compound	symmetry	functional	theoretical band gap [eV]
CsScC2S6	R-3, #148	HSE12s	2.06
Ti6AgAl	P-6m2	r2SCAN+SOC	0.00
WHfSe$_3$Te	P3m1	HSE06	0.00
Ga$_4$CO$_4$	I$\bar{4}$	GW (G0W0@HSE06)	4.34